Calculated properties

| crystal | case | theory | remark | result |
|---|---|---|---|---|
| two-atom system of uncharged S and Au in free space | unrestricted formalism, lowest electronic state obtained | scalar-relativistic r2SCAN | - | net number of unpaired spins (0.7 Å apart) 1; net number of unpaired spins (0.8 Å apart) 1; net number of unpaired spins (0.9 Å apart) 1; net number of unpaired spins (1 Å apart) 1; net number of unpaired spins (1.1 Å apart) 1; net number of unpaired spins (1.2 Å apart) 1 |
| otherwise H-passivated Si(001)-2×1 surface | reaction SnH4(g) → SnH3* + H* (dissociative adsorption; SnH3 goes to the Ge atom and H to the Si atom) at the two atoms of one dimer (bare Si and bare Ge), surface supercell of 2.36 nm² | transition-state theory on ωB97M-V//r2SCAN+rVV10 with a CCSD(T) cluster correction | r2SCAN+rVV10 missed its lab check on barriers | log10 of the rate of crossing the barrier in s⁻¹ (from the gas at 1 Torr, per free site, 1000 °C) 4.2; log10 of the rate constant of crossing the barrier in s⁻¹ (from the adsorbed state, 400 °C) 11.4; log10 of the rate constant of crossing the barrier in s⁻¹ (from the adsorbed state, 600 °C) 11.6; log10 of the rate constant of crossing the barrier in s⁻¹ (from the adsorbed state, 800 °C) 11.7; log10 of the rate constant of crossing the barrier in s⁻¹ (from the adsorbed state, 1000 °C) 11.8 |
| hydroxylated monoclinic HfO2(-111), with 2.3 terminal OH and 2.3 bridging OH per nm² | band of the symmetric C-H stretch of CH3 bonded to Si (the higher in wavenumber of 2 such; one mode per cell) at the reacting site after the step O-H* + SiMe2(NMe2)2 → O-SiMe2(NMe2)* + HNMe2, 1.3 nm² cell | GGA-PBEsol | not checked against measurements; the product may have lower forms | infrared intensity (per cell, field normal to the surface) 2.2 km/mol |
| HCOOH adsorbed on Ru(0001), with a quarter layer of O in hcp hollows (2×2) | coverage 0.99 per nm², intact | r2SCAN+rVV10 | - | shortest bond from adsorbate O to surface Ru 2.15 Å; shortest hydrogen bond (O-H···O, from the adsorbate's H to the acceptor) 1.55 Å; largest change in C-O bond length on adsorption -0.050 Å; largest change in O-H bond length on adsorption 0.044 Å; largest change in C-H bond length on adsorption -0.004 Å |
| the Si vacancy on Si-terminated C49 ZrSi2(130) | ideal cut, lowest-energy termination | r2SCAN + transition-state theory with r2SCAN vibrations | this method missed its lab check on pure metals' adatoms; this ideal face wouldn't be stable in equilibrium | log10 of the defect's own diffusion coefficient in cm²/s at 300 °C (along [001]) -4.3 |
| non-crystalline In–Ga–Zn oxide with [In]:[Ga]:[Zn] = 2:2:1 | O atom (bonded to 1 In and 2 Ga; 2.40 Å from the defect) at interstitial H (charge +1; as a hydroxyl; nearest metals Ga at 2.4 Å, In at 2.5 Å, Ga at 2.5 Å, Zn at 2.6 Å and Ga at 2.9 Å) | HSE06 on r2SCAN geometries | such values missed their lab check; a learned potential made the glass | quadrupole coupling C_Q of ¹⁷O 4.81 MHz |
| amorphous SiO₂ with 4.1 OH per 100 Å² of surface | bis(ethylcyclopentadienyl)ruthenium adsorbed on a full inhibitor layer of hexamethyldisilazane (bound by SiMe3(NHSiMe3) + H* → SiC3H9* + SiC3H11N; 2.8 per nm²), supercell area of 1.45 nm² | HSE06-D3(BJ)//r2SCAN+rVV10 | not checked against measurements; one patch of a glass that a learned potential made; the slab has a lower form | molecular adsorption energy (negative if bound) -0.61 eV |
| amorphous In-Ga-O with In:Ga = 1:1 | O atom (bonded to 2 In and 1 Ga; 3.71 Å from the defect) at an O vacancy (charge 0; the missing O was bonded to 3 In; nearest metals In at 1.7 Å, In at 1.9 Å, In at 2.6 Å, Ga at 3.4 Å and Ga at 3.5 Å) | HSE06 on r2SCAN geometries | such values missed their lab check; a learned potential made the glass | quadrupole coupling C_Q of ¹⁷O 3.82 MHz |
| gas-phase addition reaction of CrO₂Cl₂ with CH₃OH giving CrO(CH₃O)(OH)Cl₂ | - | transition-state theory with Eckart tunneling on ωB97M-V//ωB97X-D3(BJ) | not checked against measurements; may be far slower at low pressure | log10 of the rate constant in cm³ molecule⁻¹ s⁻¹ (100 °C, high-pressure limit) -33.5; log10 of the rate constant in cm³ molecule⁻¹ s⁻¹ (200 °C, high-pressure limit) -29.6; log10 of the rate constant in cm³ molecule⁻¹ s⁻¹ (300 °C, high-pressure limit) -26.9; log10 of the rate constant in cm³ molecule⁻¹ s⁻¹ (400 °C, high-pressure limit) -25.0 |
| 4H-SiC | Si-site Mo, at the k site of Si, total magnetic moment 1 μ_B for q = +1 and 2 μ_B for q = 0 | r²SCAN | such values missed their lab check | relaxation energy (charge +1, from the geometry of charge 0) 0.31 eV; Huang Rhys factor (charge +1, from the geometry of charge 0) 3.7; effective phonon energy (charge +1, along the +1/0 configuration coordinate) 74 meV; relaxation energy (charge 0, from the geometry of charge +1) 0.31 eV; Huang Rhys factor (charge 0, from the geometry of charge +1) 3.7; effective phonon energy (charge 0, along the +1/0 configuration coordinate) 74 meV |
| interstitial O in amorphous InGaZnO4 (cooled at 3 K/ps) | at a site where it rests at charge 0 as a peroxide ion, with O bonded to Ga at 1.98 Å, In at 2.39 Å, In at 2.48 Å, and O bonded to Zn at 2.09 Å, Zn at 2.12 Å, Ga at 2.13 Å | r²SCAN | a learned potential made the glass; not checked against measurements, and a related check on crystals missed; the RPA puts such levels lower in energy; one site in one model; includes a lasting rearrangement of the glass | transition level below conduction band (0/-2) 0.59 eV |
| β-Si₃N₄(0001) (6.0 NH₂/nm², 6.0 NH/nm²) | Cl atom (in Cl4H2NSi2; bonded to Si; Cl-Si 2.09 Å) of the adsorbed product of the step N-Si(SiCl3)Cl2* + NH3 → N-Si(SiCl3)Cl(NH2)* + HCl (earlier: Si2Cl6 binds at N-H and loses Cl as HCl; SiCl3 = trichlorosilyl), surface concentration Γ = 0.67 nm⁻² | r2SCAN on r2SCAN+rVV10 geometries | the product may have lower forms | Bader charge of Cl (ground state) -0.77 e; Bader charge of Cl (with the core hole, counting its charge) -0.01 e; adsorbate's gain of Bader electrons with the core hole (which overstates the charge transfer) 0.14 |
| am-Ga₂O₃ | Ga atom (neighbours O at 1.78, 1.85, 1.89, 1.91 and 2.32 Å; nearest metal Ga at 2.92 Å; 4.92 Å from the defect) at an O vacancy (charge +1; the missing O was bonded to 3 Ga; nearest metals Ga at 1.9 Å, Ga at 2.4 Å, Ga at 3.0 Å, Ga at 3.2 Å and Ga at 3.7 Å) | HSE06 on r2SCAN geometries | a learned potential made the glass; this form is never the stable one in HSE06 | net s spin on the atom (in its PAW sphere) 0.001 electrons; net p spin on the atom (in its PAW sphere) 0.001 electrons; net d spin on the atom (in its PAW sphere) 0.001 electrons |
| clean (110) surface of tungsten | Cl atom (bonded to Si, and to W of the surface; one of 3 alike) of intact adsorbed SiHCl3, surface concentration Γ = 0.88 nm⁻² | r2SCAN ΔSCF on r2SCAN+rVV10 geometries | not checked against measurements; at best metastable, as a reacted form is lower | core-level Cl 2p3/2 binding-energy shift (relative to Cl bonded to Si in gaseous SiHCl3, after adding the adsorbate-free surface's work function) -0.86 eV; initial-state part of the Cl 2p3/2 shift (relative to Cl bonded to Si in gaseous SiHCl3, after adding the adsorbate-free surface's work function) 1.82 eV; final-state (screening) part of the Cl 2p3/2 shift (relative to Cl bonded to Si in gaseous SiHCl3, after adding the adsorbate-free surface's work function) -2.68 eV |
| Si(110) slab with H atoms on the remaining surface sites | band of the bend of SiH bonded to three Si (the lower in wavenumber of 2 such; 2 modes per cell) at the reacting site after the step Si2H6(g) → SiH3* + SiH3* (at two bonded surface atoms (bare Ge and bare Ge)), simulation cell of 1.3 nm² | GGA-PBEsol | not checked against measurements; the product may have lower forms; rough, from few k-points | infrared intensity (per cell, summed over both in-plane directions) 470 km/mol |
| gaseous CrI3⁺ | quintet, rearranged, cation of: chromium triiodide | ωB97X-D3(BJ) | - | shortest Cr-I distance 2.465 Å |